[scalar-relativistic PBE0] isolated system of one neutral aluminum atom and one neutral selenium atom, lowest-energy electronic solution found, classical scattering integral over the repulsive part of the pair potential, energy as E_CM (remark: not checked against measurements; the basis may hold a barely bound electron too tightly): diffusion cross section at 1000 eV = 0.951 Å², diffusion cross section at 3000 eV = 0.436 Å²
[RPBE//r2SCAN+rVV10] GaF3(01-12) at its fivefold site, reaction Ga(NMe2)* + F* + HNMe2(g) → Ga(NMe2)2* + HF(g) at a top Ga atom (originally bonded to 5 F), surface area of 2.01 nm² per cell (remark: not checked against measurements; a state may be metastable; a structure isn't fully relaxed; its electronic state is in doubt): reaction energy of the ligand uptake step = -0.22 eV
[transition-state theory on rev-vdW-DF2//r2SCAN+rVV10] a-Si3N4 with 4.3 NH2/nm² and 4.3 NH/nm², MoO2Br2 adsorbed on a full inhibitor layer of acetic acid (bound by AcOH + NH2* → C2H3O2* + NH3; 4.3 per nm²), 1.16 nm² slab cell, gas phase at 10 Pa (remark: not checked against measurements; one patch of a glass that a learned potential made; the slab has a lower form; with estimated vibrations): base-10 logarithm of the equilibrium fractional coverage of the intact adsorbate at 400 °C, without reactions = -8.0
[transition-state theory on r2SCAN+rVV10 with PBEsol's prefactor] single Ru adatom on the Cu_0.75Cr_0.25 top layer of Cu(100) (remark: not checked against measurements; functionals disagree on its spin; the added element's arrangement is assumed; the prefactor is assumed, and may be tenfold off): rate per path of the adatom exchange mechanism with a surface-layer atom at 25 °C = 2.7 s⁻¹, rate per path of the adatom exchange mechanism with a surface-layer atom at 100 °C = 760 s⁻¹, rate per path of the adatom exchange mechanism with a surface-layer atom at 250 °C = 480000 s⁻¹, rate per path of the adatom exchange mechanism with a surface-layer atom at 400 °C = 1.7e+07 s⁻¹
[transition-state theory on r2SCAN+rVV10] fluorine-functionalized amorphous SiO2 at a coverage of 4.1 F/nm², reaction F* + HfCl4 → Cl* + HfFCl3, 1.45 nm² slab cell, gas phase at 10 Pa (remark: this method missed its lab check on sticking probabilities; an unconfirmed saddle; one patch of a glass that a learned potential made; the slab has a lower form; with estimated vibrations): Arrhenius activation energy of the reaction from the adsorbed state at 250 °C = 0.97 eV, log10 of the forward prefactor in s⁻¹ at 250 °C, with the adsorbed state as the initial state = 12.2, log10 of the first-order rate constant for reaction of the adsorbed species, in s⁻¹, at 250 °C = 2.9, lg(k_rev/s⁻¹), T = 250 °C = 8.2, log10 of the reactive uptake coefficient at 250 °C = -8.7
[r²SCAN] face-centered cubic iridium, diffusion of the Mn_{Ir}-Vac_{Ir} complex, path: the lowest for long-range travel: migration barrier = 2.54 eV
[HSE06] m-zirconium dioxide, S-for-O substitution, O site with Zr coordination number 3 and average bond distance 2.09 Å, supercell moment 0 μB for charge +6, 1 μB for charge +5, metastable atomic arrangement for charge +6 (remark: it has rearranged away from the named sites; one charge is never the lowest (negative U); an unsure charge correction): mass-weighted structural difference ΔQ = (Σ m_i ΔR_i²)^½ between charge states +6 and +5 = 10.25 amu^½ Å, maximum displacement of any atom between the q = +6 and q = +5 geometries = 1.99 Å
[r2SCAN + Landauer transport] P-doped Σ5 (310)[001] symmetric tilt grain boundary in fcc Rh, interstitial solute, areal density 1.09 nm⁻² (remark: this method missed its lab check on pure metals' clean boundaries; may not be converged): impurity-induced excess boundary resistance (resistance × area) = -0.022 fΩ m², RA = 0.503 fΩ m², average reflection probability R = 54.3 %, Landauer–Büttiker conductance per unit area = 1.080 ×10¹⁵ S/m²
[PBEsol] cluster of 3 Pd atoms on the clean β-Mo2N(001) surface, lowest in energy among the flat-lying isomers: minimum Pd–Pd distance within the cluster = 2.72 Å, d_min to surface N = 2.06 Å, cluster charge by Bader (QTAIM) partitioning = -1.12 e, Hirshfeld-partitioned net spin moment on the supported cluster = 0.0 μB, E_adh, frozen free-cluster reference (positive = bound) = 10.01 eV
[rev-vdW-DF2 on r2SCAN+rVV10 geometries] one Pt atom on free-standing graphene with a six-atom hole (one ring) whose 6 rim atoms each carry one H (remark: the same calculation in r2SCAN+rVV10 missed its lab check): binding energy at the most stable site, relative to the free atom (positive = bound) = 2.35 eV, E_TS (through-sheet penetration, free atom = 0) = -1.38 eV, energy at the most stable site relative to an adatom on the pristine sheet = -0.50 eV, energy at the top of the pass-through path measured from the adatom state on the pristine monolayer = 0.47 eV
[r2SCAN with semicore states] InGaZnO4 (amorphous, low density, 5.24 g/cm³), Ga atom (bonded to 5 O at 1.85 to 2.15 Å), melt-quench model no. 2, without defects (remark: such values missed their lab check; a learned potential made the glass): quadrupole interaction constant C_Q of the ⁷¹Ga nucleus = -18.7 MHz
[r2SCAN on r2SCAN+rVV10 geometries] adsorbate-free Mo (110) facet, Si atom (in ClSi; bonded to Cl, and to 4 Mo of the surface; one of 2 alike) of reacted Si2Cl6 (split into 2 × ClSi (on Mo) and 4 × Cl (on Mo)), adsorbed at an areal density of 0.89/nm² (remark: other products may be lower): Si Bader charge (ground state) = 0.47 e, atoms-in-molecules (AIM) charge on Si with the core vacancy present and its charge counted = -0.13 e, extra electrons in the adsorbate's Bader volumes with the core hole relative to the ground state (overestimate of charge transfer) = 1.35, peak-to-peak variation of the initial-state silicon 2p3/2 shift among like atoms = 0.10 eV